Simulation summary

We ran v2-sregTM on Sc3Zn2Ga [P-3m1, #164] and found that its electronic density of states near the Fermi level (within about 0.2 eV) is 0.742 states/eV per atom.

When Ca3Bi2 [P-3m1, #164] is calculated with HSE06 hybrid DFT (remark: doubtful: it relaxed to a cell whose proportions differ from the given one's by over 8%), the E_form is -0.98 eV/atom. In the lab, it shows a formation enthalpy of -448 kJ/mol, or -0.928 eV/atom (La2O3 type (D5_2), 298 K).

When Pt2InSn [P4/mmm, #123] (lattice parameters set to Rh2InSn values) is calculated with DFT-LDA, the computed electronic band gap is 0.00 eV.

When CuF3 [C2/m, #12] ((001)-plane biaxial strain: -0.8%) is calculated with mTASK, the magnetic moment per atom is 0.50 μB per atom.

When MgCu4P2 [P4_2/mnm, #136] ((001)-plane biaxial strain: -1.6%) is calculated with HSE03, the computed electronic band gap is 0.00 eV.

We ran DFT (PBEsol) on Sr2NbO4 [I4/mmm, #139] (lattice parameters set to Ba2NbO4 values) and found that its lowest zone-centre optic mode frequency (negative when imaginary) is 42.77 cm^-1.

We ran r2SCAN meta-GGA on InTaO4 [C2/m, #12] and found that its mean bond length between the In site and its 6 nearest neighbours is 2.178 Å.

We ran MS0 on Mg2Rh3In [Cmmm] and found that its E_form is -0.54 eV/atom.

We ran PET-OMat-S (machine-learned potential) on Mg2PbSiP4 [I-4, #82] and found that its E_form is -0.28 eV/atom.

We ran r2SCAN meta-GGA on CaCu2Al3 [P6/mmm, #191] and found that its E_form is -0.36 eV/atom.

When RhCu4 [C2/m, #12] is calculated with DFT (PBEsol), the electronic density of states near the Fermi level (within about 0.4 eV) is 0.595 states/eV per atom and the frequency of the highest optical mode at Γ in the computed cell is 275.8 cm^-1.

We ran DFT (PBEsol) on LiSrAs [P-6m2, #187] (remark: without LO-TO splitting) and found that its highest optical phonon frequency at Γ is 406 cm^-1.

We ran SCAN on SrAs2 [P2_1/m, #11] (remark: doubtful: it includes the strain energy of another functional's geometry) and found that its E_form is -0.88 eV/atom.

When CuGaBr4 [C2, #5] is calculated with SevenNet-0 (machine-learned potential) (remark: doubtful: it relaxed to a cell whose proportions differ from the given one's by over 8%), the atomic volume is 33.1 Å^3/atom.

We ran r2SCAN meta-GGA on Ba2SnGe [Amm2, #38] (+2.25% (001) biaxial strain, out-of-plane dimension fixed) and found that its average nearest-neighbour interatomic distance is 3.241 Å, its minimum first-shell distance around Ge is 2.864 Å and its longest Ge–neighbour distance in the first coordination sphere is 2.864 Å.

When TlBiS2 [R-3m] (at 0.5 GPa) is calculated with DFT (PBEsol) (remark: doubtful: the gap is so narrow that the bands may be crossed or inverted), the computed lowest direct band-gap energy E_dir is 0.107 eV. When TlBiS2 (R-3m) at ambient pressure is measured, the band gap is 0.4 eV.

When inverse spinel Mg2SnO4 [Imma] is calculated with HSE06+BSE, the n at 589 nm including e–h interaction is 1.920.

When Ga2AsSb [P3m1, #156] (at a pressure of 6 GPa) is calculated with r2SCAN meta-GGA, the lowest zone-centre optic mode frequency (negative when imaginary) is 33.63 cm^-1.

We ran SOGGA on In3BAs3Sb [Pm, #6] (remark: without LO-TO splitting) and found that its highest optical phonon frequency at Γ is 518 cm^-1.

We ran PET-OMat-S (machine-learned potential) on Zr2VRh [P4/mmm, #123] and found that its atomic volume is 18.2 Å^3/atom.

We ran HSE06+BSE on Y2LuAlO6 [R-3, #148] (+2% (10-10) biaxial strain, out-of-plane dimension fixed) and found that its n at 589 nm including e–h interaction is 2.077.

When Tl2HSBr [P2_1/m, #11] is calculated with MACE-MPA-0 (machine-learned potential), the E_form is -0.58 eV/atom.

We ran r2SCAN meta-GGA on MgSc2Pd3 [P4/mmm, #123] (under uniaxial strain of +3.6% in the [110] direction, other dimensions fixed) and found that its lowest zone-centre optic mode frequency (negative when imaginary) is 71.02 cm^-1.

We ran MACE-MPA-0 (machine-learned potential) on Ti3MoSi2 [Fmm2, #42] (uniaxially strained by +1% along [010]) and found that its atomic volume is 15.1 Å^3/atom.

When YCu2Si2 [I4/mmm, #139] is calculated with DFT-LDA, the lowest zone-centre optic mode frequency (negative when imaginary) is 118.0 cm^-1.

When MoPtAl2 [P4/mmm, #123] ((001)-plane biaxial strain: -3%) is calculated with HSE06 hybrid DFT (remark: without LO-TO splitting), the highest optical phonon frequency at Γ is 369 cm^-1.

We ran HSE06 hybrid DFT on CsK2TeH [P4/mmm] and found that its computed electronic band gap is 3.01 eV.

We ran LC-ωPBE on Rb2VF4 [I4/mmm, #139] and found that its Debye temperature (elastic) is 296.3 K.

When LaAuO3 [P2_1/m, #11] is calculated with r2SCAN meta-GGA, the E_form is -2.07 eV/atom.

We ran HSE06 hybrid DFT on KScIn2I5Cl [P1, #1] and found that its computed lowest direct band-gap energy E_dir is 2.964 eV.

We ran PET-OMat-S (machine-learned potential) on In5AlSb3As3 [P3m1] (remark: without LO-TO splitting) and found that its highest optical phonon frequency at Γ is 328 cm^-1.

When A15 Fe ((001)-plane biaxial strain: +1.2%) is calculated with r2SCAN meta-GGA, the magnetic moment per atom is 2.70 μB per atom. Experimentally, unstrained Fe (bcc, Im-3m) has a saturation moment per atom of 2.219 μB.